Calculated properties

r2SCAN+rVV10 with HSE06 band edges run on cubic MgSe(100) deposited on tetragonal BaWO₄(112), lattice match 2 finished: valence-band offset (film minus the substrate) = 3.35 eV, conduction-band offset (film minus the substrate) = -0.326 eV